Calculated properties

LiScIrGa (F-43m); PBEsol with the coupling to phonons; γ: 9.42 mJ/(mol K²)
Ti2TcB4 (Imm2); phonons alone in r2SCAN, at 300 K; electronic mean free path ℓ at T = 300 K calculated with r²SCAN: 6.0 nm